When La₂PtSn₃ (Pmm2, No. 25) is calculated with DFT-r2SCAN, the unscreened Drude ħω_p is 2.65 eV, the unscreened plasma energy (minimum over polarisation directions) is 2.23 eV, the lowest-energy plasmon is 12.41 eV, the solar-weighted absorptance of an optically thick sample is 47 %, the VLT (10 nm film) is 27 % and the width of the photon-energy range with hyperbolic dispersion is 0.00 eV.
We ran r²SCAN+rVV10 on AgCrO₄ (C2/m, No. 12) and found that its formation energy per atom is -1.22 eV/atom.
We ran DFT-r2SCAN on CaZn3 (R-3m) and found that its unscreened Drude ħω_p is 5.27 eV, its unscreened plasma energy (minimum over polarisation directions) is 5.04 eV, its lowest-energy plasmon is 11.62 eV, its plasmonic quality factor −ε1/ε2 at 633 nm is 1.4, its solar-weighted absorptance of an optically thick sample is 26 % and its VLT (10 nm film) is 32 %.
We ran r²SCAN+rVV10 on Cs₂NaSe₂ (C2/m, No. 12) and found that its formation energy per atom is -1.21 eV/atom.
When C₁₄H₁₅FN₂O₂S (P1̄, No. 2) is calculated with r²SCAN+rVV10, the electron effective mass m* is 8.50 m_0.
We ran r²SCAN+rVV10 on CsRbAuSb (P2₁/m, No. 11) and found that its volume is 38.7 A^3/atom.
When V₃Cr₁₃ (Amm2, No. 38) is calculated with DFT-r2SCAN, the volume is 12.9 A^3/atom.
We ran DFT-r2SCAN on Ce4Pd10In21 (C2/m) and found that its Ce-5d N(EF) per eV per Ce atom is 0.52, its Ce-4f N(EF) per eV per Ce atom is 0.41, its Pd-4d N(EF) per eV per Pd atom is 0.16, its In-5s N(EF) per eV per In atom is 0.050 and its In-5p N(EF) per eV per In atom is 0.24.